Computed values

Calculations on a substitutional Ti impurity at the Hf site complexed with an interstitial Li atom in monoclinic HfO$_2$ in P2$_1$/c, monoclinic (charge -1, spin 1, about C1 symmetry, nucleus: Hf with 7 O at 2.06 to 2.25 Å, 3.53 Å from the atom with the most spin) with HSE06 hybrid DFT (remark: hardly checked against measurements for such a metal; the isotropic part lacks core polarization) yield a hafnium-177 hyperfine interaction tensor eigenvalue closest to zero of 3.63 MHz, a hafnium-177 hyperfine interaction tensor eigenvalue with the middle absolute value of 3.88 MHz and a principal component of A(¹⁷⁷Hf) with the largest absolute value of 3.99 MHz.